Calculated properties

orthorhombic Ba2Ni3Ga (space group Pmm2) / DFT-r2SCAN / volume: 23.4 Å³/atom
triclinic In4SiGe3O14 (space group P1) / DFT-PBEsol / θD^el: 435.2 K
orthorhombic Nb6Cu3Ag (space group Amm2) / DFT-HSE06 / volume: 16.2 Å³/atom
orthorhombic ZnTiO3 (space group Cmc21) / r2SCAN+D3(BJ) / min. optical phonon freq. at Γ (imag. as negative): 52.07 cm^-1 / mean high-frequency relative permittivity: 5.508 / n_avg (long-wavelength limit, mean over directions): 2.347